First-principles data

At the HSE06-D3(BJ)//r²SCAN+rVV10 level, the reaction N-H* + Ru(dmbd)(CO)3 → N-Ru(CO)3(dmbd·H)* (Ru(dmbd)(CO)3 = tricarbonyl(2,3-dimethylbutadiene)ruthenium) on β-Si$_{3}$N$_{4}$(0001) with Si-H and NH surface densities of 6.0 and 6.0 nm⁻² (1.50 nm² surface unit cell) (remark: r2SCAN+rVV10 missed its lab check on barriers; a lower path may exist) shows an activation barrier (from the adsorbed state) of 3.13 eV and a transition-state energy (relative to the separated reactants) of 2.40 eV.

At the optB88-vdW//r²SCAN+rVV10 level, the reaction Mo(CO)6 → Mo(CO)5* + CO* at a full inhibitor layer of pivalic acid (bound by tBuCOOH → C5H9O2* + ½ H2; 3.9 per nm²) on bare TiN(100) (1.78 nm² cell) (remark: not checked against measurements; from a constrained structure, not a true saddle; its electronic state is in doubt; the reference layer relaxed to a lower form) shows an activation barrier (from the adsorbed state) of 6.00 eV.

According to ωB97M-V//r²SCAN+rVV10, the reaction InCp → In* + C5H5* (InCp = (cyclopentadienyl)indium) on amorphous HfO$_{2}$ with 6.7 OH/nm² (1.19 nm² surface unit cell) (remark: r2SCAN+rVV10 missed its lab check on barriers; one patch of a glass that a learned potential made) has an activation barrier (from the adsorbed state) of 0.72 eV and a transition-state energy (relative to the separated reactants) of -0.23 eV.

According to r²SCAN+rVV10, the reaction C4H10O3P* + H2 → BuPO3H2 + H* at a full inhibitor layer of butylphosphonic acid (bound by BuPO3H2 + OH* → PC4H10O3* + H2O; 3.4 per nm²) on amorphous MoO$_{3}$ with 4.1 OH/nm² (model of the native oxide on Mo) (1.46 nm² surface unit cell) (remark: this method missed its lab check on layers' densities and losses; from a constrained structure, not a true saddle; one patch of a glass that a learned potential made; the reference surface relaxed to a lower form) has an activation barrier (from the adsorbed state) of 1.33 eV and a transition-state energy (relative to the separated reactants) of 1.26 eV.